compound; space group; case; functional; remark; result
Zr2GaN (zirconium gallium nitride); P63/mmc, No. 194; neutral interstitial Ga, relative to the pure elements, supercell of 32 atoms; mBEEF; doubtful: it includes the strain energy of another functional's geometry; formation energy -0.36 eV
ordered SrAg2Te1.5S0.5; Amm2, No. 38; -; PBEsol; doubtful: it relaxed to a cell whose proportions differ from the given one's by over 8%; "mean electronic relative permittivity 11.30; long-wavelength refractive index (mean over directions) 3.362"
La5Sn3O (lanthanum tin oxide); P63/mcm, No. 193; -; HSE06; -; density of states within about 0.4 eV of the Fermi level 0.405 states/eV per atom
MgRu2Ge2; I4/mmm; (100) surface, 8.4 Å film; PBEsol; -; density of states within about 0.2 eV of the Fermi level 0.585 states/eV per atom